According to HSE12s, TiNb2Ni2Ru in I4/mmm (remark: doubtful: the cell and its end members may not have kept one structure) has a ΔE_mix vs. P4/mmm TiNb2Ru3 and P4/mmm TiNb2Ni3 of -15.57 meV per atom.